Computed values

Task: estimate the r2SCAN result for a neutral Mg vacancy in Mg3TeO6 (R-3) (Mg-rich).
Answer: formation energy 9.93 eV

Task: estimate the r2SCAN with HSE06 band edges result for P on S's site in AgCuS (Cmcm) (in the growth that favours it most).
Answer: formation energy with Fermi level in mid gap 1.01 eV

Q: What does HSE06 give for Ca on Ga's site next to Li on Ga's site in wurtzite GaN (P63mc) (remark: the host may rearrange around Ca_Ga–Li_Ga(0))?
A: The binding energy (positive if they attract) (Ca_Ga(0) + Li_Ga(0) → Ca_Ga–Li_Ga(0)) is 1.66 eV.

Task: estimate the r2SCAN+U result for the (100) surface of MnNbO4 (C2/m) (ending in O over Nb).
Answer: outer atoms move out from slab middle (O) 1.01 Å